When the W-O pair (W on Cu's site and interstitial O) in Cu in Fm-3m (108-site supercell, 4.11 Å apart, sharing 1 host neighbour, O beside 6 Cu) is calculated with r2SCAN (remark: not checked against measurements), the pair binding energy (positive when binding is favorable) is 0.068 eV.